| Crystal | Symmetry | System | Functional | Result |
|---|---|---|---|---|
| Cu7InO4 | C2/m | -3% equibiaxial strain in (001) | MACE-MPA-0 (machine-learned potential) | energy relative to the unstrained cell 3.949 meV/atom; mean in-plane stress, positive in tension -1.440 GPa |
| BiSbTe3 | P21/m | -0.5% biaxial strain in the (001) plane | MACE-MPA-0+D3(BJ) (machine-learned potential) | energy relative to the unstrained cell 0.273 meV/atom; mean in-plane stress, positive in tension -0.270 GPa |
| ZnCdO2 | P3m1 | +0.75% uniaxial strain parallel to [0001] | PET-OMat-S (machine-learned potential) | energy relative to the unstrained cell 0.266 meV/atom; uniaxial stress, positive in tension 0.807 GPa |
| cubic perovskite HgCsF3 | - | +2% equibiaxial strain in (001) | PBE | energy relative to the unstrained cell 3.954 meV/atom; mean in-plane stress, positive in tension 1.523 GPa |
| BiFeO3 | R3c | +2% biaxial strain in the (10-10) plane | SevenNet-l3i5 (machine-learned potential) | energy relative to the unstrained cell 4.142 meV/atom; mean in-plane stress, positive in tension 2.489 GPa |
| carbon (C) | - | two-dimensional structure, uniaxially strained in-plane by +2%, normal to a shortest lattice vector | GFN1-xTB (tight binding) | energy relative to the unstrained cell 11.00 meV/atom; uniaxial stress, positive in tension 6.680 N/m |
| HgCd3Te4 | P3m1 | +0.5% equibiaxial strain in (0001) | PET-OMAD-S+D3(BJ) (machine-learned potential) | energy relative to the unstrained cell 0.376 meV/atom; mean in-plane stress, positive in tension 0.362 GPa |
| Ti3ZrHf2N6 | Cm | (001) in-plane biaxial strain of +2%, no out-of-plane cell relaxation | MACE-MPA-0 (machine-learned potential) | energy relative to the unstrained cell 15.51 meV/atom; mean in-plane stress, positive in tension 10.98 GPa |